Computed values

Formula, Symmetry, Case, Method, Remark, Result
trigonal SnGe₃Pb₈, "P3m1, No. 156", -, PET-MAD-S 1.6 (machine-learned potential), -, volume 36.2 Å³ per atom
Mg2PtRhCu4, I4/mmm, -, HSE, -, formation energy -0.36 eV per atom
triclinic As₄TeSe₃Cl₄, "P1, No. 1", -, rVV10, -, hole mass (harmonic mean over directions) 0.650 m_e; shear modulus (Hill average) 10.87 GPa; Young's modulus (Hill average) 28.82 GPa; highest zone-centre vibration of the computed cell 246.8 cm⁻¹; Poisson's ratio (Hill average) 0.325
orthorhombic Nb₂Al₃, "Fdd2, No. 43", -, r²SCAN, -, lattice constant a 9.196 Å; lattice constant b 13.24 Å; lattice constant c 5.340 Å; density 5.449 g/cm³; mean distance to the nearest neighbour 2.647 Å
orthorhombic KCaI₂Br, "Cmcm, No. 63", -, HSE, -, density 3.557 g/cm³; mean distance to the nearest neighbour 3.104 Å; lattice constant a 4.591 Å; lattice constant b 15.32 Å; lattice constant c 10.96 Å; mean distance from Br to its 2 nearest neighbours 2.925 Å
tetragonal ZrCuGe₂, "P4/nmm, No. 129", -, vdW-DF3-opt1, -, volume 16.2 Å³ per atom
trigonal LuScCu₂O₄, "P3̄m1, No. 164", -, MACE-MPA-0+D3(BJ) (machine-learned potential), -, bulk modulus 137 GPa
ScZrRuCo, P4mm, -, optPBE-vdW, -, density of states within about 0.2 eV of the Fermi level 0.434 states/eV per atom; mean Fermi velocity 3.343 10⁵ m/s; shear modulus (Hill average) 65.74 GPa; Young's modulus (Hill average) 171.5 GPa; elastic constant C11 273.0 GPa; elastic constant C12 91.94 GPa
orthorhombic TaRu₅, "Cmmm, No. 65", -, r²SCAN, without LO-TO splitting, highest zone-center phonon frequency 241 cm⁻¹
monoclinic CsNa₂TlCl₄, "P2/m, No. 10", -, r²SCAN, -, static dielectric constant 13.2
hexagonal YAgSn, "P6̄m2, No. 187", -, r²SCAN, -, density 7.334 g/cm³; mean distance to the nearest neighbour 2.896 Å; lattice constant a 4.691 Å; lattice constant c 7.498 Å; mean distance from the Sn site to its 3 nearest neighbours 2.781 Å
Y2Tl2SSe3, P3m1, -, GGA-PBEsol, without LO-TO splitting, highest zone-center phonon frequency 260 cm⁻¹
orthorhombic TiGeO₄, "Cmmm, No. 65", -, HSE, -, calculated band gap 2.87 eV
Ti2Pt2TlSb, I-42d, -, PET-OMat-S (machine-learned potential), -, formation energy -0.62 eV per atom
cubic YRu, "Pm3̄m, No. 221", -, HSE, -, elastic constant C44 41.28 GPa; Poisson's ratio (Hill average) 0.304; longitudinal speed of sound in a polycrystal 4.856 km/s; transverse speed of sound in a polycrystal 2.578 km/s; elastic Debye temperature 319.4 K
Nb3P2, P4/mbm, -, AM05, -, density of states within about 0.2 eV of the Fermi level 0.655 states/eV per atom
CdHfN2, R-3m, -, GGA-PBEsol, without LO-TO splitting, highest zone-center phonon frequency 602 cm⁻¹
tetragonal Al₃P₂As, "I4̄m2, No. 119", under an applied pressure of 3 GPa, r²SCAN, -, change in volume -3.208 %
monoclinic BeCu₂BrCl₃, "Cm, No. 8", -, GGA-PBEsol, without LO-TO splitting, highest zone-center phonon frequency 538 cm⁻¹
LiCaTeI, R3m, -, PET-OMat-S+D3(BJ) (machine-learned potential), -, elastic constant C44 2.39 GPa; Poisson's ratio (Hill average) 0.416; longitudinal speed of sound in a polycrystal 2.550 km/s; transverse speed of sound in a polycrystal 0.969 km/s; elastic Debye temperature 97.25 K
tetragonal Mg₂HgZn₂Se₅, "I4̄m2, No. 119", -, LDA+U, -, volume 24.2 Å³ per atom
monoclinic Ag₂SnPbBr₆, "Cm, No. 8", under biaxial strain of +2% in the (001) plane, r²SCAN, without LO-TO splitting, highest zone-center phonon frequency 157 cm⁻¹
tetragonal SnCdSeTe, "P4mm, No. 99", -, r²SCAN, -, volume 28.3 Å³ per atom
trigonal NaLiH₆PtO₆, "P3, No. 143", -, GGA-PBEsol, doubtful: it includes the strain energy of another functional's geometry, energy of mixing from Li2H6PtO6 and Na2H6PtO6 in the P-3 structure 12.13 meV/atom
orthorhombic AgSi₂P₃, "Imm2, No. 44", -, r²SCAN, without LO-TO splitting, highest zone-center phonon frequency 530 cm⁻¹
ZrWSn2Se6S2, C2/m, -, HSE, doubtful: the cell and its end members may not have kept one structure, energy of mixing from ZrWSn2S8 and ZrWSn2Se8 in the C2/m structure 7.675 meV/atom
FeBi2, Pnnm, -, HSE, doubtful: the cell isn't fully relaxed, net magnetic moment 0.87 μB per atom
tetragonal MgAg₂SnSe₄, "I4̄2m, No. 121", "under biaxial strain of +1% in the (100) plane, other dimensions fixed", HSE, -, calculated band gap 1.03 eV
Ag2HgSnS2Se2, Fmm2, -2.4% biaxial strain in the (001) plane, PBEsol0, -, calculated band gap 1.12 eV
tetragonal Ta₃Si₂, "P4/mbm, No. 127", -, r2SCAN+D3(BJ), -, volume 15.4 Å³ per atom
orthorhombic perovskite strontium zirconium trioxide, "Pnma, No. 62", under +4.5% shear between [010] and [100], HSE, -, calculated smallest direct gap 5.251 eV
monoclinic AgAu₃Al, "Cm, No. 8", -, PET-OMAD-S (machine-learned potential), doubtful: the cell and its end members may not have kept one structure, energy of mixing from Au4Al and Ag4Al in the I4/m structure -26.68 meV/atom